With DD-r²SCAN, we obtain for Ag on Hf's site in monoclinic HfO2 in P21/c (net spin 1 μB at charge 0 and 0 μB at charge -1) (remark: one charge is never the lowest (negative U)) a mass-weighted displacement ΔQ between the charge states (0/-1) of 3.52 amu^½ Å and a largest displacement of an atom between the charge states (0/-1) of 0.18 Å.
With DD-r²SCAN, we obtain for As on N's site in β-Si3N4 in P63/m (on the N site with 3 Si neighbours at a mean 1.74 Å, net spin 0 μB at charge 0 and 1 μB at charge -1) (remark: one charge is never the lowest (negative U)) a mass-weighted displacement ΔQ between the charge states (0/-1) of 2.63 amu^½ Å and a largest displacement of an atom between the charge states (0/-1) of 0.26 Å.
With HISS, we obtain for an interstitial Au atom in 4H-SiC (net magnetization 0 μB (q = +1), 1 μB (q = 0), metastable geometry for q = +1) (remark: one charge is never the lowest (negative U)) a mass-weighted displacement ΔQ between the charge states (+1/0) of 3.61 amu^½ Å and a largest displacement of an atom between the charge states (+1/0) of 0.28 Å.
Calculations on an interstitial F atom complexed with an interstitial H atom in α-quartz SiO$_2$ (overall spin moment 1 μB when the defect charge is -1, 0 μB when it is -2) with DD-r²SCAN (remark: one charge is never the lowest (negative U); the pair isn't bound at some charges) yield a mass-weighted displacement ΔQ between the charge states (-1/-2) of 4.34 amu^½ Å and a largest displacement of an atom between the charge states (-1/-2) of 0.45 Å.